Task: estimate the DFT-PBEsol result for FePtPdNi (No. 47) (+1% uniaxial strain along [010]).
Answer: density of electronic states g(E) within roughly 0.2 eV on either side of the Fermi level 0.858 states/eV per atom, ⟨v_F⟩ 3.153 10⁵ m/s, near-E_F spin polarization -53.92 %, maximum atom-resolved spin moment 3.097 μB, E_strained − E_unstrained 0.691 meV atom⁻¹ and applied uniaxial stress (σ > 0 for tension) 1.815 GPa

Task: estimate the DFT-PBE result for a two-dimensional (2D) nanosheet of TiGePTe2.
Answer: density of electronic states g(E) within roughly 0.2 eV on either side of the Fermi level 0.446 states/eV per atom

Task: estimate the DFT-PBEsol result for Eu2CdZn (No. 123) (at 3 GPa) (remark: doubtful).
Answer: density of electronic states g(E) within roughly 0.2 eV on either side of the Fermi level 1.426 states/eV per atom and near-E_F spin polarization 66.99 %

Q: What does DFT-PBE give for Re (No. 194) (+3% uniaxial strain along [0001], other dimensions held)?
A: The density of electronic states g(E) within roughly 0.2 eV on either side of the Fermi level is 0.730 states/eV per atom, the ⟨v_F⟩ is 5.446 10⁵ m/s, the E_strained − E_unstrained is 26.21 meV atom⁻¹ and the applied uniaxial stress (σ > 0 for tension) is 18.16 GPa.

Task: estimate the DFT-PBEsol result for AgGaSe2 (No. 156) (on the lattice of AgInSe2).
Answer: density of electronic states g(E) within roughly 0.2 eV on either side of the Fermi level 0.267 states/eV per atom

Task: estimate the DFT-PBEsol result for ZrTiSi2 (Pmmn).
Answer: density of electronic states g(E) within roughly 0.2 eV on either side of the Fermi level 0.422 states/eV per atom

In experiments on AgMg (Pm-3m), the C11 is 84 GPa (B2, single crystal, 298 K) and the C12 is 56 GPa (B2, single crystal, 298 K).
Task: estimate the DFT-r2SCAN result for B2 AgMg (Pm-3m).
Answer: density of electronic states g(E) within roughly 0.2 eV on either side of the Fermi level 0.264 states/eV per atom, ⟨v_F⟩ 13.80 10⁵ m/s, Hill-averaged shear modulus G_H 31.42 GPa, E_Hill 82.31 GPa, C11 89.76 GPa and C12 63.46 GPa

Task: estimate the DFT-PBEsol result for A-site-ordered perovskite BaLaCo2O6.
Answer: density of electronic states g(E) within roughly 0.2 eV on either side of the Fermi level 0.841 states/eV per atom, near-E_F spin polarization -76.13 % and maximum atom-resolved spin moment 1.761 μB

Q: What does DFT-PBEsol give for Li3Zn (No. 225)?
A: The density of electronic states g(E) within roughly 0.2 eV on either side of the Fermi level is 0.454 states/eV per atom and the ⟨v_F⟩ is 7.434 10⁵ m/s.

Q: What does LAK give for TaNbAsP (Imm2) (-2.4% biaxial strain in the (010) plane)?
A: The density of electronic states g(E) within roughly 0.2 eV on either side of the Fermi level is 0.125 states/eV per atom, the E_strained − E_unstrained is 18.11 meV atom⁻¹ and the avg. in-plane stress (+ = tension) is -7.316 GPa.

Task: estimate the DFT-PBEsol result for Ce2GdO3 (No. 164) (remark: doubtful).
Answer: density of electronic states g(E) within roughly 0.2 eV on either side of the Fermi level 1.054 states/eV per atom and near-E_F spin polarization -10.96 %

Task: estimate the r2SCAN+rVV10 result for TiReTe4 (No. 187) (at 4 GPa).
Answer: density of electronic states g(E) within roughly 0.2 eV on either side of the Fermi level 0.651 states/eV per atom

Q: What does rev-vdW-DF2 give for Zr2S3Te (No. 156) (on the lattice of Mo2S3Te)?
A: The density of electronic states g(E) within roughly 0.2 eV on either side of the Fermi level is 0.814 states/eV per atom.

Task: estimate the TPSS result for AuAgSn (No. 160).
Answer: density of electronic states g(E) within roughly 0.2 eV on either side of the Fermi level 0.358 states/eV per atom

Task: estimate the TPSS result for ZrTiSiGe (No. 47).
Answer: density of electronic states g(E) within roughly 0.2 eV on either side of the Fermi level 0.520 states/eV per atom and ⟨v_F⟩ 3.567 10⁵ m/s

Task: estimate the DFT-PBEsol result for B2 PdCu (remark: doubtful).
Answer: density of electronic states g(E) within roughly 0.2 eV on either side of the Fermi level 0.707 states/eV per atom

Q: What does DFT-PBE give for SnSi3C2Ge2 (Amm2)?
A: The density of electronic states g(E) within roughly 0.2 eV on either side of the Fermi level is 0.215 states/eV per atom.

Task: estimate the DFT (LDA) result for HfC (No. 225) (on the lattice of NbC).
Answer: density of electronic states g(E) within roughly 0.2 eV on either side of the Fermi level 0.134 states/eV per atom

Q: What does AM05 give for Ta2NbCrN4 (No. 156) (+2.4% biaxial strain in the (0001) plane) (remark: doubtful)?
A: The density of electronic states g(E) within roughly 0.2 eV on either side of the Fermi level is 0.486 states/eV per atom, the E_strained − E_unstrained is 13.53 meV atom⁻¹ and the avg. in-plane stress (+ = tension) is 6.968 GPa.

Q: What does DFT-r2SCAN give for TiWCo6 (No. 123) (+2.25% biaxial strain in the (001) plane)?
A: The density of electronic states g(E) within roughly 0.2 eV on either side of the Fermi level is 0.902 states/eV per atom.

Q: What does TPSS give for Pt2In3 (P-3m1)?
A: The density of electronic states g(E) within roughly 0.2 eV on either side of the Fermi level is 0.250 states/eV per atom.

Task: estimate the optB88-vdW result for Co3Ni4Cu (No. 10).
Answer: density of electronic states g(E) within roughly 0.2 eV on either side of the Fermi level 1.284 states/eV per atom, near-E_F spin polarization -73.61 % and maximum atom-resolved spin moment 1.638 μB

Task: estimate the DFT-PBEsol result for WAg (No. 65) (remark: doubtful).
Answer: density of electronic states g(E) within roughly 0.2 eV on either side of the Fermi level 0.631 states/eV per atom and ⟨v_F⟩ 5.789 10⁵ m/s

Task: estimate the DFT-PBEsol result for MnSe (P63/mmc) (+3.6% biaxial strain in the (11-20) plane) (remark: not the ground state).
Answer: density of electronic states g(E) within roughly 0.2 eV on either side of the Fermi level 0.701 states/eV per atom, ⟨v_F⟩ 3.854 10⁵ m/s, near-E_F spin polarization -2.56 %, maximum atom-resolved spin moment 3.794 μB, E_strained − E_unstrained 9.981 meV atom⁻¹ and avg. in-plane stress (+ = tension) 2.873 GPa